DFT results

1. gaseous Zr(NEt2)4⁻, doublet, anion of: tetrakis(diethylamido)zirconium: ωB97X-D3(BJ) (remark: more diffuse functions might bind the anion more; the ion is at best metastable) ZPE correction 15.018 eV
2. gaseous Sn(NMe2)2⁻, doublet, anion of: bis(dimethylamido)tin: ωB97X-D3(BJ) ZPE correction 4.379 eV
3. gaseous AlMe2(iPr), name: isopropyldimethylaluminium: ωB97X-D3(BJ) ZPE correction 4.469 eV
4. gaseous GeOBr, name: bromooxogermanium: ωB97X-D3(BJ) ZPE correction 0.080 eV
5. gaseous SiH2(NMe3)⁻, doublet, in loosely held pieces, anion of: dihydrido(trimethylamine)silicon: ωB97X-D3(BJ) (remark: the ion is at best metastable) ZPE correction 3.628 eV
6. gaseous AlMe3(OH2)⁺, doublet, cation of: aquatrimethylaluminium: ωB97X-D3(BJ) ZPE correction 3.546 eV
7. gaseous TiCl(OEt), name: chloro(ethoxo)titanium: ωB97X-D3(BJ) ZPE correction 1.945 eV
8. gaseous AlO(OH)⁻, doublet, anion of: hydroxooxoaluminium: ωB97X-D3(BJ) ZPE correction 0.422 eV